Calculated properties

At the r²SCAN+U+rVV10 level, FeScSb2O6 (space group Pcc2) shows a mass density of 5.31 g/cc and an energy above the convex hull of competing phases of 60 meV atom⁻¹.
At the r2SCAN level, Au2Bi (space group #227) shows a mass density of 15.49 g/cc, an E_coh of 3.02 eV/atom and a density of states at the Fermi level of 0.211 per eV per atom. In the lab, it shows a density of 15.46 g/cm³ (maldonite, synthetic).
According to r2SCAN, Sc3GaO4 (space group #148) has a mass density of 4.26 g/cc, an energy above the convex hull of competing phases of 106 meV atom⁻¹, an E_coh of 6.48 eV/atom and a density of states at the Fermi level of 0.07 per eV per atom.
At the r2SCAN level, Bi2GeSe5 (space group #14) shows a mass density of 5.91 g/cc, an energy above the convex hull of competing phases of 2 meV atom⁻¹ and an E_coh of 3.02 eV/atom.